DFT results

Crystal & Symmetry & Method & Remark & Theoretical band gap [eV] \\
\hline
F8KNa2Th & I-4m2 & hybrid DFT (HSE06) & - & 0.00 \\
AsEuHO4 & P2/c & DFT (r2SCAN) & - & 0.00 \\
Cl8Co4Cs & P3 & hybrid DFT (HSE06) & - & 0.61 \\
AlCl4HgNa & P21/m & hybrid DFT (HSE06) & - & 4.07 \\
K4Se6SiSn & P1 & hybrid DFT (HSE06) & - & 2.85 \\
SSb2Te2 & R-3m & hybrid DFT (HSE06) & - & 0.46 \\
KNp3O12Rb4 & Im-3m & hybrid DFT (HSE06) & - & 2.86 \\
CNSi2Ti4 & P-3m1 & DFT (r2SCAN) & - & 0.00 \\
CeO5Te & C2/c & DFT (r2SCAN) & - & 1.62 \\
ErWO4Cl & C2/m & hybrid DFT (HSE06) & 4f levels left out & 4.45 \\
H-type La2O7Si2 & - & hybrid DFT (HSE06) & - & 6.84 \\
BrLaO4S & C2/m & DFT (r2SCAN) & - & 3.27 \\